tetragonal ordered Ti0.5Zr0.5TaGe (space group I4mm, no. 107); PET-MAD-S 1.6 (machine-learned potential); formation energy: -0.60 eV/atom